First-principles data

* unsupported 6-cation-layer (001) slab cleaved from ferroelectric o-ZrO2 (Pca21), polar axis ∥ c, biaxial strain ε = -1.5%, 1 × (OH⁻ on the +P face, H⁺ on the −P face) added per 26 Å² surface cell: r2SCAN+rVV10 (remark: the same calculation in HSE06 missed its lab check; sensitive to the arrangement of H; the k-mesh can miss a band edge) depth of the bulk valence band maximum below the vacuum level of the positive polar face 6.71 eV, ionization energy from the bulk VBM at the negative polar surface 7.17 eV
* free-standing (001) slab of antipolar orthorhombic (Pbca) Hf0.5Zr0.5O2 with 6 cation layers, indexing basis (a, b, c) = (10.0, 5.2, 5.1) Å, interleaved Hf and Zr planes, ε_∥ = -3% (biaxial), both faces bare: r2SCAN+rVV10 (remark: not checked against measurements; the k-mesh can miss a band edge) VBM depth below the mean vacuum level of the two faces 6.88 eV, average electron affinity (EA) of the top and bottom surfaces 3.05 eV, calculated bandgap (counting any surface states) 3.83 eV
* free-standing (110) slab of tetragonal (P42/nmc) HfO2 with 6 cation layers, 2 adsorbed HCl per face per 26 Å² surface unit cell, indices based on a 3.6 × 3.6 × 5.2 Å unit cell: HSE06 on r2SCAN+rVV10 geometries (remark: not checked against measurements; it may have no barrier to the lower form; sensitive to the arrangement of H; only metastable; the k-mesh can miss a band edge) VBM depth below the mean vacuum level of the two faces 8.68 eV, average electron affinity (EA) of the top and bottom surfaces 3.37 eV, calculated bandgap (counting any surface states) 5.30 eV